Computed values

CsPaSb2 in R-3m; r2SCAN+rVV10 shifted to the HSE06 gap; index of refraction at 589 nm for light polarized perpendicular to the c-axis: 3.45; index of refraction along c at a wavelength of 589 nm: 3.56